Relaxed structures from a DFT study of a neutral N atom on Si's site in clean Si(001)-2×1, strained by +1.5% in its plane

They can include metastable forms and reference structures, such as a clean host or a free molecule. Learned potentials proposed many of the starting structures, and made any amorphous part.

A slab (H32NSi223, net moment 1 μB), relaxed in r2SCAN+rVV10 with the first 64 atoms held:
256
Lattice="15.6054 0 0 0 15.6054 0 0 0 30" pbc="T T F"
H 1.144 1.951 6
H 2.758 1.951 6
H 5.045 1.951 6
H 6.659 1.951 6
H 8.946 1.951 6
H 10.56 1.951 6
H 12.848 1.951 6
H 14.462 1.951 6
H 1.144 5.852 6
H 2.758 5.852 6
H 5.045 5.852 6
H 6.659 5.852 6
H 8.946 5.852 6
H 10.56 5.852 6
H 12.848 5.852 6
H 14.462 5.852 6
H 1.144 9.753 6
H 2.758 9.753 6
H 5.045 9.753 6
H 6.659 9.753 6
H 8.946 9.753 6
H 10.56 9.753 6
H 12.848 9.753 6
H 14.462 9.753 6
H 1.144 13.655 6
H 2.758 13.655 6
H 5.045 13.655 6
H 6.659 13.655 6
H 8.946 13.655 6
H 10.56 13.655 6
H 12.848 13.655 6
H 14.462 13.655 6
Si 0 1.951 6.955
Si 3.901 1.951 6.955
Si 7.803 1.951 6.955
Si 11.704 1.951 6.955
Si 0 5.852 6.955
Si 3.901 5.852 6.955
Si 7.803 5.852 6.955
Si 11.704 5.852 6.955
Si 0 9.753 6.955
Si 3.901 9.753 6.955
Si 7.803 9.753 6.955
Si 11.704 9.753 6.955
Si 0 13.655 6.955
Si 3.901 13.655 6.955
Si 7.803 13.655 6.955
Si 11.704 13.655 6.955
Si 0 0 8.3
Si 3.901 0 8.3
Si 7.803 0 8.3
Si 11.704 0 8.3
Si 0 3.901 8.3
Si 3.901 3.901 8.3
Si 7.803 3.901 8.3
Si 11.704 3.901 8.3
Si 0 7.803 8.3
Si 3.901 7.803 8.3
Si 7.803 7.803 8.3
Si 11.704 7.803 8.3
Si 0 11.704 8.3
Si 3.901 11.704 8.3
Si 7.803 11.704 8.3
Si 11.704 11.704 8.3
Si 5.85 -0.001 9.645
Si 13.657 -0.001 9.645
Si 1.951 3.904 9.642
Si 5.851 3.903 9.645
Si 9.753 3.902 9.637
Si 13.655 3.903 9.645
Si 1.951 7.806 9.64
Si 5.852 7.804 9.644
Si 9.754 7.804 9.636
Si 13.655 7.804 9.644
Si 1.951 11.702 9.64
Si 5.852 11.703 9.644
Si 9.753 11.704 9.637
Si 13.655 11.703 9.645
Si 1.951 15.6 9.65
Si 9.754 15.604 9.638
Si 1.951 1.954 10.984
Si 5.849 1.95 10.988
Si 9.753 1.951 10.975
Si 13.658 1.95 10.989
Si 1.951 5.859 10.984
Si 5.851 5.855 10.989
Si 9.753 5.854 10.974
Si 13.655 5.855 10.99
Si 1.951 9.755 10.985
Si 5.852 9.754 10.991
Si 9.753 9.754 10.976
Si 13.654 9.754 10.991
Si 1.951 13.641 10.995
Si 5.85 13.652 10.99
Si 9.753 13.651 10.978
Si 13.657 13.652 10.991
Si 7.808 1.948 12.32
Si 11.699 1.95 12.32
Si 0.006 1.956 12.333
Si 3.896 1.956 12.333
Si 0.004 5.862 12.331
Si 3.897 5.862 12.331
Si 7.811 5.856 12.323
Si 11.696 5.856 12.323
Si 0.004 9.753 12.332
Si 3.898 9.755 12.333
Si 7.811 9.753 12.325
Si 11.695 9.754 12.325
Si 0 13.639 12.343
Si 3.902 13.64 12.343
Si 7.807 13.652 12.324
Si 11.699 13.651 12.325
Si 0.008 3.915 13.675
Si 3.897 3.915 13.675
Si 7.815 3.901 13.656
Si 11.698 3.902 13.658
Si 0 7.811 13.682
Si 3.894 7.812 13.681
Si 7.814 7.805 13.67
Si 11.685 7.806 13.668
Si 3.912 11.687 13.702
Si 7.817 11.702 13.669
Si 11.697 11.703 13.671
Si 15.6 11.685 13.7
Si 0.01 15.601 13.666
Si 3.888 15.602 13.667
Si 7.811 15.603 13.663
Si 11.69 15.604 13.662
Si 1.949 0 15.034
Si 1.953 3.915 15.036
Si 5.867 3.919 14.989
Si 9.756 3.892 15.012
Si 13.648 3.92 14.992
Si 1.947 7.812 15.039
Si 5.861 7.811 15.001
Si 9.749 7.802 15.039
Si 13.635 7.81 14.999
Si 1.954 11.7 15.045
Si 5.889 11.674 15.031
Si 9.757 11.715 15.027
Si 13.629 11.671 15.033
Si 5.849 15.602 14.98
Si 9.75 15.603 15.029
Si 13.652 15.601 14.975
Si 5.847 1.957 16.296
Si 13.662 1.953 16.294
Si 5.87 5.871 16.335
Si 13.632 5.875 16.337
Si 5.862 13.653 16.32
Si 13.652 13.654 16.315
Si 9.754 1.95 16.373
Si 1.951 1.958 16.377
Si 9.751 5.832 16.366
Si 1.948 5.867 16.394
Si 5.913 9.718 16.397
Si 13.592 9.712 16.4
Si 1.949 9.755 16.4
Si 9.752 9.771 16.377
Si 1.951 13.655 16.391
Si 9.756 13.657 16.39
Si 11.754 1.946 17.66
Si 3.939 1.966 17.677
Si 7.755 1.953 17.665
Si 15.569 1.959 17.678
Si 3.946 5.864 17.69
Si 7.796 5.861 17.71
Si 11.703 5.86 17.711
Si 15.556 5.869 17.692
Si 3.951 9.757 17.7
Si 15.554 9.753 17.704
Si 3.946 13.657 17.691
Si 7.771 13.656 17.703
Si 11.746 13.651 17.694
Si 15.564 13.66 17.692
Si 7.867 9.701 17.799
Si 11.635 9.7 17.802
Si 3.978 0.015 19.011
Si 7.769 0.023 19.019
Si 11.797 0.013 19.011
Si 15.576 0.012 19.023
Si 3.934 3.912 19.029
Si 7.731 3.894 19.011
Si 11.737 3.887 19.005
Si 15.524 3.91 19.016
Si 4.036 7.812 19.026
Si 15.503 7.812 19.041
Si 3.939 11.71 19.042
Si 15.516 11.71 19.035
Si 7.74 11.709 19.063
Si 11.732 11.712 19.058
Si 8.131 7.722 19.166
Si 11.39 7.721 19.175
N 9.757 7.44 19.965
Si 1.986 0.011 20.238
Si 9.794 0.169 20.205
Si 1.915 3.913 20.242
Si 9.732 3.989 20.221
Si 1.98 7.802 20.236
Si 1.917 11.711 20.249
Si 9.732 11.932 20.263
Si 5.871 0.034 20.466
Si 13.69 0.026 20.48
Si 5.83 3.924 20.476
Si 13.627 3.92 20.466
Si 6.016 7.809 20.461
Si 13.526 7.81 20.474
Si 5.832 11.721 20.506
Si 13.624 11.721 20.51
Si 9.758 6.124 21.217
Si 1.946 9.751 21.544
Si 9.788 13.885 21.531
Si 1.95 1.96 21.552
Si 9.771 2.08 21.555
Si 1.946 5.863 21.56
Si 1.951 13.668 21.554
Si 5.84 5.892 21.846
Si 13.647 5.876 21.844
Si 5.839 1.974 21.865
Si 13.657 1.979 21.863
Si 5.823 9.746 21.86
Si 13.645 9.753 21.877
Si 5.828 13.699 21.858
Si 13.658 13.69 21.875
Si 9.785 10.495 22.067
Si 7.988 5.905 22.856
Si 11.511 6.079 22.869
Si 7.922 13.724 23.012
Si 3.776 1.87 23.086
Si 11.6 1.909 23.09
Si 0.118 2.069 23.086
Si 7.913 2.093 23.054
Si 0.1 5.768 23.084
Si 3.785 5.982 23.092
Si 3.762 9.645 23.086
Si 0.118 9.848 23.075
Si 0.121 13.574 23.087
Si 3.774 13.785 23.099
Si 11.58 13.83 23.056
Si 11.662 9.593 23.202
Si 7.818 9.715 23.166
Si 10.708 4 23.611
Si 0.998 0.021 23.821
Si 8.86 0.101 23.825
Si 2.905 3.929 23.809
Si 0.995 7.805 23.821
Si 2.909 11.716 23.803
Si 8.83 7.792 23.926
Si 10.975 11.708 23.932
Si 8.671 11.712 24.02
Si 8.51 4.058 24.244
Si 3.224 0.028 24.511
Si 11.081 0.066 24.542
Si 0.677 3.921 24.49
Si 3.223 7.813 24.524
Si 0.682 11.708 24.472
Si 11.102 7.732 24.559

A slab (H32NSi223, net moment 1 μB), relaxed in r2SCAN+rVV10 with the first 64 atoms held:
256
Lattice="15.6054 0 0 0 15.6054 0 0 0 30" pbc="T T F"
H 1.144 1.951 6
H 2.758 1.951 6
H 5.045 1.951 6
H 6.659 1.951 6
H 8.946 1.951 6
H 10.56 1.951 6
H 12.848 1.951 6
H 14.462 1.951 6
H 1.144 5.852 6
H 2.758 5.852 6
H 5.045 5.852 6
H 6.659 5.852 6
H 8.946 5.852 6
H 10.56 5.852 6
H 12.848 5.852 6
H 14.462 5.852 6
H 1.144 9.753 6
H 2.758 9.753 6
H 5.045 9.753 6
H 6.659 9.753 6
H 8.946 9.753 6
H 10.56 9.753 6
H 12.848 9.753 6
H 14.462 9.753 6
H 1.144 13.655 6
H 2.758 13.655 6
H 5.045 13.655 6
H 6.659 13.655 6
H 8.946 13.655 6
H 10.56 13.655 6
H 12.848 13.655 6
H 14.462 13.655 6
Si 0 1.951 6.955
Si 3.901 1.951 6.955
Si 7.803 1.951 6.955
Si 11.704 1.951 6.955
Si 0 5.852 6.955
Si 3.901 5.852 6.955
Si 7.803 5.852 6.955
Si 11.704 5.852 6.955
Si 0 9.753 6.955
Si 3.901 9.753 6.955
Si 7.803 9.753 6.955
Si 11.704 9.753 6.955
Si 0 13.655 6.955
Si 3.901 13.655 6.955
Si 7.803 13.655 6.955
Si 11.704 13.655 6.955
Si 0 0 8.3
Si 3.901 0 8.3
Si 7.803 0 8.3
Si 11.704 0 8.3
Si 0 3.901 8.3
Si 3.901 3.901 8.3
Si 7.803 3.901 8.3
Si 11.704 3.901 8.3
Si 0 7.803 8.3
Si 3.901 7.803 8.3
Si 7.803 7.803 8.3
Si 11.704 7.803 8.3
Si 0 11.704 8.3
Si 3.901 11.704 8.3
Si 7.803 11.704 8.3
Si 11.704 11.704 8.3
Si 1.955 0.009 9.646
Si 5.851 0.001 9.643
Si 9.754 0.001 9.635
Si 1.953 3.903 9.639
Si 5.852 3.902 9.643
Si 9.754 3.902 9.634
Si 13.652 3.903 9.647
Si 1.952 7.801 9.639
Si 5.852 7.802 9.642
Si 9.753 7.802 9.634
Si 13.652 7.801 9.647
Si 1.956 11.695 9.646
Si 5.851 11.703 9.643
Si 9.755 11.703 9.635
Si 13.65 0.008 9.652
Si 13.65 11.696 9.652
Si 1.963 1.966 10.995
Si 5.851 1.953 10.988
Si 9.754 1.954 10.973
Si 13.642 1.964 11.007
Si 1.955 5.852 10.98
Si 5.854 5.852 10.986
Si 9.752 5.852 10.971
Si 13.651 5.852 10.993
Si 1.964 9.738 10.995
Si 13.642 9.739 11.007
Si 5.852 9.751 10.988
Si 9.754 9.75 10.973
Si 1.95 13.654 10.973
Si 5.851 13.655 10.984
Si 9.755 13.655 10.969
Si 13.654 13.655 10.987
Si 7.811 1.946 12.314
Si 0.007 1.957 12.327
Si 0.008 5.852 12.321
Si 3.903 5.853 12.329
Si 7.812 5.852 12.319
Si 11.686 5.853 12.329
Si 0.008 9.748 12.327
Si 7.811 9.759 12.314
Si 0.007 13.654 12.32
Si 3.893 13.654 12.318
Si 7.812 13.654 12.313
Si 11.694 13.655 12.319
Si 3.917 1.975 12.354
Si 11.672 1.972 12.352
Si 3.917 9.729 12.355
Si 11.672 9.731 12.353
Si 0.014 0.001 13.659
Si 3.893 0.001 13.66
Si 11.692 0.001 13.662
Si 0.007 3.909 13.667
Si 3.923 3.942 13.714
Si 7.811 3.896 13.652
Si 11.656 3.938 13.709
Si 0.014 7.796 13.665
Si 3.93 7.763 13.717
Si 7.819 7.808 13.65
Si 11.662 7.766 13.712
Si 0.007 11.702 13.661
Si 3.887 11.702 13.661
Si 7.813 11.706 13.656
Si 11.685 11.703 13.661
Si 7.82 15.603 13.653
Si 1.953 0.001 15.025
Si 13.657 0.001 14.973
Si 1.953 3.906 15.031
Si 5.917 3.939 15.045
Si 13.642 3.908 14.981
Si 1.96 7.799 15.032
Si 5.931 7.765 15.047
Si 13.652 7.798 14.982
Si 1.947 11.703 15.025
Si 5.85 11.707 14.967
Si 9.747 11.708 15.025
Si 13.647 11.703 14.972
Si 5.859 15.601 14.964
Si 9.754 15.6 15.024
Si 9.681 3.928 15.091
Si 9.687 7.774 15.093
Si 5.853 1.946 16.289
Si 13.652 1.953 16.301
Si 13.603 5.853 16.306
Si 5.856 9.756 16.295
Si 13.652 9.752 16.302
Si 5.851 13.655 16.295
Si 13.652 13.654 16.299
Si 9.753 1.945 16.376
Si 1.95 1.952 16.376
Si 1.99 5.853 16.373
Si 1.951 9.753 16.377
Si 9.753 9.758 16.377
Si 1.948 13.655 16.374
Si 9.752 13.654 16.379
Si 9.486 5.849 16.542
Si 6.13 5.851 16.492
Si 7.76 2.046 17.648
N 7.762 5.844 17.646
Si 3.944 1.953 17.67
Si 11.743 1.954 17.681
Si 15.563 1.954 17.677
Si 4.033 5.855 17.685
Si 11.649 5.852 17.698
Si 15.56 5.851 17.674
Si 3.945 9.748 17.672
Si 7.764 9.663 17.656
Si 11.743 9.748 17.682
Si 15.564 9.754 17.677
Si 3.94 13.657 17.671
Si 7.758 13.656 17.667
Si 11.744 13.655 17.678
Si 15.563 13.654 17.674
Si 7.778 4.179 18.808
Si 7.748 7.533 18.822
Si 3.934 0.004 19.009
Si 7.723 0.048 18.996
Si 11.738 0.002 19.018
Si 15.524 0 19.009
Si 3.973 3.909 19.003
Si 11.785 3.906 19.021
Si 15.569 3.907 19.013
Si 3.927 7.796 19.011
Si 11.742 7.798 19.026
Si 15.524 7.798 19.007
Si 3.981 11.703 19.004
Si 7.768 11.663 19.002
Si 11.782 11.703 19.017
Si 15.572 11.705 19.015
Si 9.734 3.985 20.145
Si 1.918 0.004 20.225
Si 9.714 0.011 20.216
Si 1.977 3.912 20.227
Si 9.689 7.731 20.162
Si 1.913 7.796 20.229
Si 1.983 11.705 20.226
Si 9.772 11.7 20.219
Si 5.917 3.984 20.375
Si 5.861 7.724 20.383
Si 5.832 0.01 20.451
Si 13.631 0.002 20.474
Si 13.688 3.91 20.478
Si 13.637 7.793 20.476
Si 5.885 11.696 20.452
Si 13.685 11.704 20.475
Si 1.943 1.958 21.525
Si 9.694 1.997 21.456
Si 1.947 5.854 21.545
Si 9.69 9.722 21.469
Si 1.946 9.751 21.527
Si 1.959 13.658 21.532
Si 9.741 13.659 21.525
Si 9.752 5.854 21.556
Si 5.884 1.996 21.778
Si 5.885 9.71 21.778
Si 5.86 13.656 21.833
Si 13.649 1.957 21.852
Si 5.847 5.85 21.852
Si 13.66 5.853 21.875
Si 13.662 9.746 21.85
Si 13.668 13.656 21.863
Si 7.915 1.896 23.025
Si 3.802 2.083 23.007
Si 11.538 2.086 22.987
Si 7.912 9.629 23.037
Si 3.808 9.814 23.006
Si 11.553 9.805 22.988
Si 3.8 13.55 23.045
Si 11.582 13.563 23.045
Si 7.914 13.749 23.049
Si 0.121 1.862 23.065
Si 3.781 5.742 23.066
Si 11.587 5.742 23.081
Si 0.127 5.955 23.088
Si 7.91 5.958 23.07
Si 0.126 9.651 23.072
Si 0.142 13.757 23.073
Si 2.955 0.014 23.743
Si 10.696 0.019 23.716
Si 8.767 11.687 23.741
Si 1.009 3.904 23.793
Si 8.798 3.923 23.784
Si 2.919 7.792 23.781
Si 10.677 7.777 23.759
Si 1.021 11.697 23.777
Si 8.487 0.027 24.394
Si 3.264 11.676 24.428
Si 10.993 11.665 24.365
Si 0.732 0.015 24.456
Si 3.242 3.889 24.469
Si 11.026 3.887 24.479
Si 0.695 7.808 24.488
Si 8.459 7.804 24.482

A slab (H32NSi223, net moment 1 μB), relaxed in r2SCAN+rVV10 with the first 64 atoms held:
256
Lattice="15.6054 0 0 0 15.6054 0 0 0 30" pbc="T T F"
H 1.144 1.951 6
H 2.758 1.951 6
H 5.045 1.951 6
H 6.659 1.951 6
H 8.946 1.951 6
H 10.56 1.951 6
H 12.848 1.951 6
H 14.462 1.951 6
H 1.144 5.852 6
H 2.758 5.852 6
H 5.045 5.852 6
H 6.659 5.852 6
H 8.946 5.852 6
H 10.56 5.852 6
H 12.848 5.852 6
H 14.462 5.852 6
H 1.144 9.753 6
H 2.758 9.753 6
H 5.045 9.753 6
H 6.659 9.753 6
H 8.946 9.753 6
H 10.56 9.753 6
H 12.848 9.753 6
H 14.462 9.753 6
H 1.144 13.655 6
H 2.758 13.655 6
H 5.045 13.655 6
H 6.659 13.655 6
H 8.946 13.655 6
H 10.56 13.655 6
H 12.848 13.655 6
H 14.462 13.655 6
Si 0 1.951 6.955
Si 3.901 1.951 6.955
Si 7.803 1.951 6.955
Si 11.704 1.951 6.955
Si 0 5.852 6.955
Si 3.901 5.852 6.955
Si 7.803 5.852 6.955
Si 11.704 5.852 6.955
Si 0 9.753 6.955
Si 3.901 9.753 6.955
Si 7.803 9.753 6.955
Si 11.704 9.753 6.955
Si 0 13.655 6.955
Si 3.901 13.655 6.955
Si 7.803 13.655 6.955
Si 11.704 13.655 6.955
Si 0 0 8.3
Si 3.901 0 8.3
Si 7.803 0 8.3
Si 11.704 0 8.3
Si 0 3.901 8.3
Si 3.901 3.901 8.3
Si 7.803 3.901 8.3
Si 11.704 3.901 8.3
Si 0 7.803 8.3
Si 3.901 7.803 8.3
Si 7.803 7.803 8.3
Si 11.704 7.803 8.3
Si 0 11.704 8.3
Si 3.901 11.704 8.3
Si 7.803 11.704 8.3
Si 11.704 11.704 8.3
Si 1.951 0 9.632
Si 5.855 0 9.641
Si 9.751 0 9.633
Si 13.655 0 9.64
Si 1.951 3.9 9.631
Si 13.655 3.9 9.638
Si 1.951 7.803 9.629
Si 5.85 7.803 9.637
Si 9.756 7.802 9.629
Si 13.655 7.803 9.637
Si 1.951 11.705 9.631
Si 13.654 11.706 9.638
Si 5.874 3.93 9.67
Si 9.731 3.931 9.662
Si 5.874 11.676 9.669
Si 9.731 11.674 9.663
Si 1.952 1.951 10.966
Si 5.855 1.959 10.98
Si 9.751 1.96 10.965
Si 13.654 1.951 10.981
Si 1.951 5.853 10.961
Si 5.887 5.91 11.042
Si 9.716 5.91 11.028
Si 13.656 5.852 10.974
Si 5.887 9.697 11.041
Si 9.716 9.695 11.029
Si 1.95 9.752 10.961
Si 13.656 9.753 10.974
Si 5.855 13.646 10.98
Si 9.751 13.645 10.965
Si 1.952 13.654 10.966
Si 13.654 13.654 10.981
Si 0.009 1.95 12.31
Si 3.896 1.953 12.309
Si 7.812 1.995 12.306
Si 11.693 1.953 12.309
Si 0.009 5.851 12.305
Si 3.893 5.856 12.304
Si 11.697 5.854 12.302
Si 3.893 9.75 12.304
Si 0.009 9.754 12.305
Si 11.696 9.751 12.302
Si 7.812 13.61 12.306
Si 0.009 13.655 12.309
Si 3.895 13.653 12.309
Si 11.693 13.653 12.309
Si 7.81 6.111 12.485
Si 7.809 9.494 12.485
Si 0.009 0 13.648
Si 3.887 0 13.644
Si 7.812 0 13.638
Si 11.686 0 13.645
Si 0.017 3.902 13.644
Si 3.898 3.905 13.645
Si 11.69 3.906 13.645
Si 0.01 7.802 13.638
Si 3.983 7.803 13.628
N 7.808 7.802 13.621
Si 11.6 7.803 13.623
Si 0.017 11.703 13.644
Si 3.898 11.7 13.645
Si 11.69 11.7 13.645
Si 7.818 3.992 13.651
Si 7.818 11.613 13.651
Si 6.119 7.803 14.758
Si 9.489 7.801 14.806
Si 5.852 0 14.95
Si 13.607 7.803 14.942
Si 1.949 0 15.011
Si 9.745 0 15.006
Si 13.648 0 14.955
Si 1.958 3.902 15.008
Si 5.865 3.899 14.954
Si 9.748 3.898 15.008
Si 13.657 3.903 14.952
Si 1.993 7.802 14.995
Si 1.958 11.702 15.007
Si 5.865 11.707 14.954
Si 9.748 11.707 15.008
Si 13.657 11.703 14.952
Si 5.922 5.895 16.198
Si 5.921 9.711 16.198
Si 5.859 1.948 16.279
Si 13.652 1.952 16.28
Si 1.96 5.86 16.347
Si 9.683 5.893 16.274
Si 13.647 5.86 16.269
Si 1.96 9.745 16.346
Si 9.682 9.711 16.273
Si 13.647 9.745 16.269
Si 5.859 13.658 16.279
Si 13.653 13.653 16.28
Si 9.746 1.948 16.358
Si 1.954 1.952 16.359
Si 1.954 13.653 16.359
Si 9.746 13.657 16.359
Si 3.982 5.891 17.597
Si 11.704 5.89 17.596
Si 15.565 5.863 17.645
Si 3.981 9.714 17.597
Si 11.703 9.714 17.595
Si 15.565 9.742 17.645
Si 7.761 1.948 17.664
Si 3.95 1.953 17.654
Si 11.738 1.954 17.652
Si 15.565 1.952 17.655
Si 7.76 5.852 17.656
Si 7.759 9.753 17.655
Si 3.95 13.652 17.654
Si 7.761 13.658 17.664
Si 11.739 13.651 17.652
Si 15.565 13.653 17.656
Si 3.989 0 18.993
Si 7.769 0 19.009
Si 11.781 0 18.99
Si 15.573 0 18.996
Si 3.963 3.928 18.959
Si 7.719 3.902 18.995
Si 11.709 3.929 18.959
Si 15.526 3.911 18.981
Si 3.998 7.802 18.981
Si 7.769 7.803 18.999
Si 11.772 7.803 18.977
Si 15.574 7.803 18.997
Si 3.962 11.676 18.959
Si 7.719 11.703 18.995
Si 11.709 11.676 18.958
Si 15.526 11.694 18.981
Si 1.987 0.001 20.205
Si 9.787 -0.001 20.217
Si 1.936 3.921 20.179
Si 9.718 3.907 20.21
Si 1.994 7.803 20.2
Si 9.783 7.802 20.214
Si 1.937 11.685 20.179
Si 9.718 11.697 20.21
Si 13.678 -0.001 20.447
Si 13.611 3.92 20.424
Si 13.675 7.803 20.442
Si 13.611 11.684 20.424
Si 5.879 0 20.464
Si 5.824 3.908 20.455
Si 5.883 7.802 20.461
Si 5.824 11.696 20.455
Si 1.96 1.965 21.495
Si 9.753 1.954 21.52
Si 1.958 5.855 21.512
Si 9.751 5.853 21.527
Si 1.958 9.752 21.512
Si 9.751 9.751 21.526
Si 1.959 13.642 21.494
Si 9.753 13.65 21.521
Si 5.851 1.956 21.846
Si 13.646 1.963 21.817
Si 13.649 5.855 21.833
Si 13.649 9.75 21.833
Si 5.851 13.649 21.845
Si 13.646 13.641 21.817
Si 5.853 5.853 21.852
Si 5.852 9.752 21.851
Si 3.774 1.86 23.046
Si 11.585 1.857 23.046
Si 0.12 2.065 23.017
Si 0.12 5.754 23.037
Si 0.12 9.851 23.038
Si 0.121 13.54 23.016
Si 3.774 13.744 23.044
Si 11.586 13.748 23.047
Si 7.926 2.054 23.055
Si 7.925 5.752 23.062
Si 3.778 5.953 23.057
Si 11.584 5.954 23.055
Si 3.778 9.651 23.058
Si 11.583 9.652 23.055
Si 7.925 9.852 23.063
Si 7.925 13.549 23.055
Si 0.978 0 23.733
Si 8.801 -0.001 23.773
Si 2.893 3.906 23.776
Si 10.706 3.904 23.779
Si 0.993 7.802 23.769
Si 8.804 7.802 23.786
Si 2.894 11.698 23.775
Si 10.705 11.702 23.781
Si 3.195 -0.001 24.429
Si 11.029 0 24.447
Si 0.662 3.902 24.451
Si 8.481 3.9 24.471
Si 3.216 7.802 24.466
Si 11.031 7.803 24.468
Si 0.663 11.704 24.452
Si 8.481 11.703 24.472
